First-principles data

Cr₂MnSe₄ (C2/m, No. 12) / r²SCAN / enthalpy of formation -0.9 eV/atom
spinel V₂MnO₄ / r²SCAN / enthalpy of formation -2.5 eV/atom
WBaN₃ (C2/m, No. 12) / r²SCAN / enthalpy of formation -0.8 eV/atom
SmRbS₂ (R3̄m, No. 166) / r2SCAN+rVV10 / enthalpy of formation -2.2 eV/atom
chalcopyrite ZnSnAs2 (I-42d) / r2SCAN+rVV10 / enthalpy of formation -0.2 eV/atom; vs experimental value: formation enthalpy -58.6 kJ/mol
Ga₂Ca₃P₄ (C2/c, No. 15) / r²SCAN / enthalpy of formation -1.1 eV/atom
HgHf₂N (P6₃/mmc, No. 194) / r²SCAN / enthalpy of formation -1.1 eV/atom
rock-salt ThGe / r²SCAN / enthalpy of formation -0.9 eV/atom
ZnNi₃Ce₂Si₄ (P4̄m2, No. 115) / r²SCAN / enthalpy of formation -0.7 eV/atom
ordered AlSb₀.₅As₀.₅ (P4̄m2, No. 115) / HSEsol / enthalpy of formation -0.4 eV/atom
silicon oxide phosphate (R3̄, No. 148) / r2SCAN+rVV10 / enthalpy of formation -2.6 eV/atom
Hf3Nb2Ga3 (P63/mcm) / r²SCAN / enthalpy of formation -0.5 eV/atom